- I-42d CuGaTe2(110) on I-42d CuInTe2(110): HSE06 hole barrier from CuGaTe2 into CuInTe2 0.03 eV